| crystal | space group | system | functional | DOS within ~0.2 eV of EF [states/eV per atom] |
|---|---|---|---|---|
| rhombohedral Ta-W compound Ta₅W₂ | R3̄m | (0001) facet, 13.0 Å film | r²SCAN | 1.116 |